First-principles data

Formula; Symmetry; Theory; Remark; Formation energy per atom [eV/atom]
MgLaPd2Ga; I-4m2; hybrid DFT (HSE06); -; -0.85
Sn5S3Se2; R-3m; DFT (r2SCAN); -; -0.41
MnSi2; P4/mmm; DFT (PBEsol); -; -0.43
RhPt; R-3m; DFT (r2SCAN); -; -0.01
LaLi2InO4; P-3m1; hybrid DFT (HSE06); -; -2.15
Mg2CdZn2Se5; R3m; hybrid DFT (HSE06); -; -1.05
LaMoNAs; P4/nmm; r2SCAN+SOC; doubtful: it includes the strain energy of another functional's geometry; -0.79
Ti3Ni2Zn3; P-62m; optPBE-vdW; -; -0.31